Calculated properties

DD-PBE0 on HSE06 geometries run on aluminum nitride, (Be_Al + S_N) complex, charge +1, spin 1/2, about Cs symmetry, nucleus: N with 4 Al at 1.89 Å, 2.89 Å from the atom with the most spin finished: a_iso(¹⁴N) = 2.68 MHz, nitrogen-14 anisotropic hyperfine parameter (A∥ − a)/2 = 2.23 MHz, ¹⁴N quadrupole coupling constant e²qQ/h = 0.17 MHz, spin density integrated over the atom's Voronoi cell = 0.038 electrons